Computed values

Compound	System	Functional	Remark	Result
V_O + 2 H near the a-La2O3/a-SiO2 interface	a-SiO2 side of interface 1, d = 1.6 Å	TASK	one site in one model; the passivant doesn't stay bonded at the defect; the defect moves or rebonds away from this site; an unsure charge correction; its depth differs with its charge; the same calculation in HSE06 missed its lab check	(+4/0) charge transition level above the a-La2O3 VBM 2.44 eV
O vacancy with added H near the amorphous La2O3/amorphous HfO2 interface	a-HfO2 side of interface 1, d = 0.5 Å	HSE06	one site in one model; the passivant doesn't stay bonded at the defect; includes a wider rearrangement of the stack; this method missed its lab check	(+3/+1) charge transition level above the a-La2O3 VBM 2.64 eV